Calculated properties

Task: estimate the DFT (PBEsol) result for the band of the Si-Cl stretch of Cl bonded to Si (4 modes per cell) on Cl-terminated Si0.5Ge0.5(100)-(2×1) (one Cl per dimer atom) (computational cell 1.2 nm² in area) (remark: not checked against measurements; one random arrangement of the alloy).
Answer: infrared intensity per cell for polarization perpendicular to the surface 54 km/mol

Q: What does ωB97X-D3(BJ) give for the transition state of the gas-phase oxidative addition Cu(hfac) + SiH2Cl2 → Cu(SiH2Cl)(hfac)Cl (triplet path; hfac: hexafluoroacetylacetonate)?
A: The imaginary frequency ν‡ (absolute value) is 45 cm^-1, the internuclear distance R(Cu–Cl) of the additional bond between the two reactant fragments is 2.89 angstrom, the Mayer bond order (MBO) of the additional Cu–Cl bond linking the reactants is 0.14, the sum of Hirshfeld charges on the atoms of the first reactant is 0.28 e and the sum of atomic spin populations over the first reactant is 0.97.

Q: What does optB88-vdW//rev-vdW-DF2 give for adsorbed AlH(CH3) on CoAl(110) (mixed Al/Co termination, Cl precoverage 6.6 nm⁻²) (slab area 0.91 × 10⁻¹⁴ cm² per cell) (remark: the same calculation in rev-vdW-DF2 missed its lab check on clean surfaces; a bond is so stretched that an adsorbate may be little more than its pieces; an adsorbed state may be short-lived)?
A: The ΔEf vs. Al(s) and CH4(g) is -1.42 eV and the ΔΔE_ads vs. clean surface (positive = weaker binding) is 0.16 eV.

Task: estimate the ωB97M-V/C-PCM//B3LYP-D4 result for the reaction in which the OH⁻ anion, accompanied by the N(CH3)4⁺ cation, splits the Si–C bond of Si(OH)2F–CH3 (a cluster model of a low-permittivity organosilicate) in water (3 extra explicit H2O, [preassociated etchant] = 1 M, associative mechanism) (remark: this method missed its lab check; the change with temperature is unreliable; B3LYP-D4 and ωB97M-V disagree, so the saddle may be misplaced).
Answer: per-bond log10 TST rate (rate in s⁻¹) for 1 M preassociated etchant at T = 80 °C -5.8

Q: What does r2SCAN+rVV10 give for the reaction C2H5* + H* → C2H6(g) (recombinative desorption) at two top atoms that face each other across a trough (Ga-C2H5 and N-H) on otherwise clean GaN(10-10) (1.32 nm² cell) (remark: not checked against measurements)?
A: The reaction energy to the separated products is 1.11 eV, the energy change of reaction up to the adsorbed products is 0.70 eV and the desorption energy of the gas-phase product is 0.41 eV.

Task: estimate the RPBE at r2SCAN's lattice result for a defect pair of interstitial H and a Ca vacancy defect in fluorite CaF2 (q = -1, C2v).
Answer: mean H–F distance over 2 neighbors of the defect H atom in a 72-site cell with one k-point 1.155 angstrom and hydrogen–fluorine contact distance to the closest acceptor in front of the defect's H (supercell of 72 sites, single-k-point sampling) 1.159 angstrom

Q: What does LAK on r2SCAN geometries give for a Zn atom (bonded to 4 O at 1.92 to 2.02 Å) (the higher in coupling of 2 such) in amorphous GaZnO_x (Ga/Zn = 1/5) (no defects, quench #5) (remark: such values missed their lab check; a learned potential made the glass; the sign means little, as η is near 1)?
A: The C_Q (e²qQ/h) of ⁶⁷Zn is 11.8 MHz.

Task: estimate the r2SCAN meta-GGA result for cubic InAs (#216) (under (111)[11-2] shear, all other stress components relaxed).
Answer: shear-induced dilatation at 42% shear strain -6.1 %

Q: What does HSE06 (relaxed in HSE06) give for the Cl_O defect in amorphous Ga2O3 (remark: a learned potential made the glass; not checked against measurements)?
A: The standard deviation over sites of the Fermi level, counted upwards from the conduction band minimum, at which the ion takes two electrons and parts into a neutral O vacancy and a distant ion (charge +1) is 0.16 eV.

Task: estimate the r2SCAN+rVV10//rev-vdW-DF2 result for Co(CO)4* dissociation to Co(CO)3* + CO* on Si-precovered CoSi(100) (Co/Si termination, 13.7 Si adatoms nm⁻²) (slab area 1.17 × 10⁻¹⁴ cm² per cell) (remark: the same calculation in rev-vdW-DF2 missed its lab check on clean surfaces' barriers; the saddle has no imaginary mode on a rigid slab; the surface itself rearranges; the slab's lower magnetic state isn't used).
Answer: transition-state energy relative to the gas-phase reactant -2.11 eV

Q: What does DD-r2SCAN give for interstitial Ta diffusion in theta-Al2O3 (#12) (path: the lowest for long-range travel along one line, charge +2) (remark: not checked against measurements)?
A: The Em is 1.70 eV.

Task: estimate the RPBE//rev-vdW-DF2 result for the reaction Ru(Me-amd)2(CO)2* + H* → Ru(Me-amd)(CO)2* + HMe-amd* on Ru(0001) precovered with 10.1 H per nm² (1.59 nm² cell, HMe-amd: N,N'-dimethylacetamidine, Me-amd: N,N'-dimethylacetamidinate) (remark: the search may have missed a lower arrangement of the layer; the barrier may be too low, as DFT didn't follow the whole path).
Answer: activation energy Ea (reference: reactants adsorbed separately) 1.07 eV

Task: estimate the result of a mean-field microkinetic model on rev-vdW-DF2 (worse than guessing on published processes) for ABC-type thermal ALD of Rh on Rh(100) (A = Rh(CH2CHCH2)(CO)2, B = O3, C = H2) (doses: 10 Pa for 2 s then 100 Pa for 10 s then 100 Pa for 10 s, with 5 s purges) (remark: this model missed its lab check; the model has no sink for the precursor's carbon, so any that stays limits growth; saturation is unsure, as dense layers rebuild the surface; the precursor may go on decomposing, so the real window may end far lower; the film may be impure).
Answer: T_min of the ALD window (scan range 50–400 °C) 50 °C

Q: What does r2SCAN on HSE06 geometries give for a defect pair of interstitial Ni and substitutional In in Si (charge 0, spin 1/2, about Cs symmetry, nucleus: Si with 4 Si at 2.33 to 2.36 Å, 4.47 Å from the atom with the most spin, mean of 2 alike)?
A: The Voronoi spin population of the atom is 0.022 electrons.

Task: estimate the RPBE//rev-vdW-DF2 result for adsorbed SiHF3 on Co/Si-terminated CoSi2(110) (remark: the same calculation in rev-vdW-DF2 missed its lab check).
Answer: Ead (negative = bound) 0.07 eV and formation energy (gas-phase references: HF, SiH4, H2) -3.45 eV

Task: estimate the rev-vdW-DF2//r2SCAN+rVV10 result for the reaction Sc(CH3COO)2* + F* → Sc vacancy + ScF(CH3COO)2(g) at a top Sc atom (originally bonded to 5 F) on five-coordinate site of ScF3(100) (periodic surface cell, 1.62 nm² in area) (remark: not checked against measurements; a state may be metastable; includes a rearrangement of the surface; the vacancy's form may be peculiar to r2SCAN+rVV10).
Answer: energy change on desorption of the etch product 5.30 eV

Task: estimate the HSE06 ΔSCF on r2SCAN+rVV10 geometries result for an O atom (bonded to C and In; accepting 2 H bonds from O) of intact adsorbed InMe2(OiPr) on (101) face of alpha-cristobalite SiO2 carrying 4.9 hydroxyls per square nanometre as single silanols (θ = 0.61 nm⁻²) (remark: not checked against measurements; at best metastable, as a reacted form is lower).
Answer: core-level O 1s binding-energy shift (relative to O bonded to C and In in gaseous InMe2(OiPr)) 0.83 eV

Q: What does r2SCAN with semicore states give for an O atom (bonded to 1 Ga and 3 Zn at 1.86 to 2.16 Å) in amorphous Ga-Zn oxide (Ga:Zn = 1:1) (defect-free, quenched sample 7) (remark: such values missed their lab check; a learned potential made the glass)?
A: The electric quadrupole coupling constant C_Q of the O-17 nucleus is -3.17 MHz.

Task: estimate the r2SCAN+rVV10 result for the reaction PH2* → PH* + H* (decomposition of an adsorbed fragment; the group's H moves to a surface Si atom that is two bonds from its site) at the two atoms of one dimer (Si-PH2 and Si-H) on otherwise clean Si(001)-2×1 with one C atom substituted at the nearest equivalent top-layer site that is not bonded to the site (slab model with a 2.36 nm² lateral cell) (remark: a bare dimer is flat rather than buckled in some state).
Answer: ΔZPE‡ -0.11 eV and zero-point vibrational contribution to the energy of reaction -0.04 eV

Task: estimate the r2SCAN meta-GGA result for Ca-doped Σ3 (111)[1-10] symmetric tilt grain boundary in bcc Mo (one solute per 0.69 nm² of GB, occupying the most loosely packed Mo site) (remark: this method missed its lab check).
Answer: dopant or impurity segregation energy, bulk Mo substitutional site as zero (negative if trapped) -1.29 eV

Task: estimate the r2SCAN on r2SCAN+rVV10 geometries result for a surface Zr atom (bonded to 6 O, and to O of the adsorbate; 1.4 Å below the adsorbate-free surface's top heavy atom; one of 2 alike) beside reacted EtCOOH (split into C3H5O2 (on Zr) and H (on O)) on bare, unpassivated (-111) surface of the monoclinic polymorph of ZrO2 (θ = 0.75 nm⁻²) (remark: other products may be lower).
Answer: net Bader charge of the zirconium atom in the ground state 2.65 e, net Bader charge of the core-ionized zirconium atom, core-hole charge included 2.70 e and initial-state ΔBE(Zr 3d5/2) range across like atoms (max − min) 0.21 eV

Q: What does HSE06+D3(BJ) give for an O vacancy near the interface of amorphous Al2O3 on SnO(001) (7.6 Å into the SnO from interface 2, at a site bonded to 4 Sn) (remark: one site in one model; not converged with the cell's size; this method missed its lab check)?
A: The disproportionation energy U_eff for 2 D^q → D^(q+1) + D^(q−1), q = +1 is 0.19 eV.

Q: What does PBEsol on rescaled r2SCAN geometries give for Cl bound to the Mo vacancy in cubic Mo3Si (#223) (chlorine with 6 Mo and 3 Si in its coordination shell) (remark: not checked against measurements)?
A: The binding energy Eb between the vacancy and the Cl interstitial (zero-point vibrations omitted, positive if binding is favourable) is 5.91 eV and the Cl–vacancy binding energy (relative to interstitial Cl, positive for attraction, with r2SCAN ZPE correction) is 5.94 eV.

Q: What does HSE06 on r2SCAN geometries give for an In atom (bonded to 6 O; 3.68 Å from the defect) at an O vacancy with one H 2.9 Å away (charge -1; as H on metal; the missing O was bonded to 3 In and 1 Zn; the metals nearest to the vacant site are In at 1.9 Å, In at 2.1 Å, Zn at 2.2 Å, In at 2.2 Å and In at 3.6 Å) in a-In–Ga–Zn–O with cation ratio In:Ga:Zn = 4:1:1 (remark: such values missed their lab check, which had only other elements; a learned potential made the glass; it may ionize in a larger cell; metals trap two of the electrons, and in HSE06 such forms are almost never as stable as charge +1)?
A: The ¹¹⁵In NQCC (C_Q) is 120 MHz.

Q: What does r2SCAN+rVV10 give for a top Cu atom (originally bonded to 3 Cl) carrying 1 OiPr (the surface has 1 Cl fewer) on CuCl(110) (1.60 nm² cell) (remark: the whole slab distorted, so it may not be the real surface)?
A: The Bader charge of the Cu atom is 0.64 e, the summed ligand Bader charge is -0.58 e, the displacement of the Cu atom away from the surface is -0.27 angstrom, the shortest Cu-surface bond distance, d_min is 2.14 angstrom and the number of remaining Cu–surface bonds is 1.

Task: estimate the r2SCAN+rVV10 result for an N atom (in Cl2H3N2Si; bonded to 2 H and N; accepting an H bond from N, donating an H bond to N) of the adsorbed product of the step N-SiCl3* + N2H4 → N-SiCl2(NHNH2)* + HCl (earlier: SiCl4 binds at N-H and loses Cl as HCl) on (0001)-oriented β-Si3N4 with surface concentrations of 6.0 × 10¹⁴ NH2/cm² and 6.0 × 10¹⁴ NH/cm² (θ = 0.67 nm⁻²) (remark: the product may have lower forms).
Answer: shortest N–H bond length 1.01 angstrom, largest bonded N–H distance 1.02 angstrom, internuclear distance of the nitrogen-nitrogen bond 1.42 angstrom, d(H···A) of the H-bond accepted from N 2.37 angstrom, H···A contact length of the donated hydrogen bond (A = N) 2.35 angstrom and Δz above the uppermost heavy atom of the adsorbate-free surface 1.9 angstrom

Q: What does RPBE//rev-vdW-DF2 give for adsorbed CH3N(CH3)CH2CHNCH3 on Al-terminated NiAl(100) (remark: the same calculation in rev-vdW-DF2 missed its lab check on binding energies)?
A: The harmonic free energy of adsorption at 10 Pa and 200 °C is -0.14 eV, the harmonic free energy of adsorption at 10 Pa and 300 °C is 0.19 eV and the harmonic free energy of adsorption at 10 Pa and 400 °C is 0.52 eV.

Q: What does DD-PBE0 on HSE06 geometries give for a defect pair of an O vacancy defect and Si replacing La in hexagonal La2O3 (#164) (charge 0, spin 1/2, on the O site with 4 La at a mean 2.39 Å, about Cs symmetry, nucleus: O with 4 La at 2.33 to 2.43 Å, 2.43 Å from the atom with the most spin, mean of 2 alike) (remark: this charge is never the stable one)?
A: The ¹⁷O Fermi contact term is -2.46 MHz, the ¹⁷O anisotropic hfi parameter (A∥ − a)/2 is -3.66 MHz, the nuclear quadrupole coupling constant of ¹⁷O is 0.95 MHz and the Voronoi spin population of the atom is 0.077 electrons.

Q: What does HSE06 hybrid DFT give for substitutional Li in Ge (remark: a further charge may be stable; this method missed its lab check)?
A: The q_max (stable charge states) is 0.00 e.

Task: estimate the LDA on r2SCAN+rVV10 geometries result for a ferroelectric Pca2_1 ZrO2(001) film sandwiched between Mo(110) electrodes under short-circuit conditions (8 cation planes thick, bcc Mo strained to fit the film, abrupt single-domain model, polarization counted from cubic fluorite, with 1/2 O added for each outermost cation at its top interface, polarized toward the top interface) (remark: not checked against measurements).
Answer: electric field across the film thickness (negative when opposing the polarisation) -0.1 MV/cm

Task: estimate the harmonic transition-state theory on rev-vdW-DF2 result for the reaction SiH3CH3* → CH3* + SiH3* on Ni/Si-terminated NiSi(111) precovered with 1.9 (EtCp) per nm² (slab area 1.54 × 10⁻¹⁴ cm² per cell) (remark: this method missed its lab check on clean surfaces' barriers; only an estimate, as no saddle converged).
Answer: log10(kf/s⁻¹) at 200 °C 1.9, log10(kf/s⁻¹) at 300 °C 3.6, log10(kf/s⁻¹) at 400 °C 4.8, base-10 logarithm of the per-site reverse rate constant in s⁻¹ at 300 °C and unit coverages -6.4 and log10 of the reactive uptake coefficient at 300 °C, excluding site blocking by the layer -9.4

Q: What does r2SCAN meta-GGA give for interstitial B at the coincidence interface of tetragonal MoSi2(110) with TiN(001) (1 solute per 1.06 nm², 6:12 surface unit cell match, twist angle 1.7°, TiN strain 2.7% and -3.8%) (remark: not checked against measurements; an idealized interface, with no sites tried inside the TiN)?
A: The segregation energy at the most stable site, relative to an interstitial site in bulk MoSi2 (negative = favourable) is -2.63 eV.